DFT results

Q: What does r2SCAN-D4//ωB97X-D3(BJ) give for the gas-phase dissociation MoOCl(OEt) → MoOCl + OEt (remark: not checked against measurements; a structure keeps a stray imaginary mode)?
A: The bond dissociation energy at 0 K is 4.01 eV.

Q: What does ωB97M-V//ωB97X-D3(BJ) give for the gas-phase dissociation IrCp(C2Me2)(CO) → Ir(C2Me2)(CO) + Cp (C2Me2: 2-butyne) (remark: not checked against measurements)?
A: The bond dissociation energy at 0 K is 3.80 eV.

Task: estimate the r2SCAN-D4//ωB97X-D3(BJ) result for the reaction SiHFBr2(g) → SiHFBr(g) + Br(g) (remark: not checked against measurements).
Answer: bond dissociation energy at 0 K 3.98 eV

Task: estimate the r2SCAN-D4//ωB97X-D3(BJ) result for the gas-phase dissociation AlH(NEtMe) → AlH + NEtMe (remark: not checked against measurements).
Answer: bond dissociation energy at 0 K 2.60 eV

Task: estimate the ωB97M-V//ωB97X-D3(BJ) result for the reaction C2F3Cl(g) → CFClCF(g) + F(g) (parent molecule: chlorotrifluoroethylene) (remark: not checked against measurements).
Answer: bond dissociation energy at 0 K 5.49 eV

Task: estimate the PBE0-D3(BJ)//ωB97X-D3(BJ) result for the gas-phase dissociation CuCp(CO) → CuCp + CO (remark: not checked against measurements).
Answer: bond dissociation energy at 0 K 2.08 eV

Q: What does PBE0-D3(BJ)//ωB97X-D3(BJ) give for the gas-phase dissociation PMe2(OSiMe3) → PMe2 + OSiMe3 (remark: not checked against measurements)?
A: The bond dissociation energy at 0 K is 4.10 eV.

Q: What does ωB97M-V//ωB97X-D3(BJ) give for the gas-phase dissociation IrCp(OH2) → IrCp + H2O (remark: not checked against measurements; a ground state's spin is unsure)?
A: The bond dissociation energy at 0 K is 0.90 eV.

Task: estimate the ωB97M-V//ωB97X-D3(BJ) result for the reaction CF2Br2(g) → CFBr2(g) + F(g) (remark: not checked against measurements).
Answer: bond dissociation energy at 0 K 4.90 eV

Task: estimate the PBE0-D3(BJ)//ωB97X-D3(BJ) result for bond scission in a free Fe(CO)(NO) molecule to form Fe(NO) and CO (remark: not checked against measurements; a ground state's spin is unsure).
Answer: bond dissociation energy at 0 K 1.52 eV

Task: estimate the r2SCAN-D4//ωB97X-D3(BJ) result for the gas-phase dissociation ZrCl4(NHMe2) → ZrCl3(NHMe2) + Cl (remark: not checked against measurements).
Answer: bond dissociation energy at 0 K 4.76 eV

Q: What does r2SCAN-D4//ωB97X-D3(BJ) give for the gas-phase dissociation AlCl(OEt) → Al(OEt) + Cl (remark: not checked against measurements)?
A: The bond dissociation energy at 0 K is 3.28 eV.

Q: What does r2SCAN-D4//ωB97X-D3(BJ) give for the gas-phase dissociation MoHF2 → MoHF + F (remark: not checked against measurements)?
A: The bond dissociation energy at 0 K is 5.36 eV.

Task: estimate the r2SCAN-D4//ωB97X-D3(BJ) result for the reaction BCl2(NCO)(g) → BCl(NCO)(g) + Cl(g) (remark: not checked against measurements).
Answer: bond dissociation energy at 0 K 4.93 eV

Q: What does r2SCAN-D4//ωB97X-D3(BJ) give for the gas-phase dissociation HfCpMe → HfMe + Cp (remark: not checked against measurements)?
A: The bond dissociation energy at 0 K is 4.36 eV.

Task: estimate the PBE0-D3(BJ)//ωB97X-D3(BJ) result for the gas-phase dissociation TaF4(OiPr) → TaF3(OiPr) + F (remark: not checked against measurements).
Answer: bond dissociation energy at 0 K 5.94 eV